Simulation summary

BEEF-vdW run on NiAgGa4 [P4/mmm], -2% uniaxial strain along [001] (remark: doubtful) finished: strain energy = 1.157 meV/atom
mTASK run on orthorhombic CaB₄O₇ [Cmcm], +2.4% biaxial strain in the (001) plane finished: hole conductivity effective mass (directional harmonic mean) = 2.925 m_0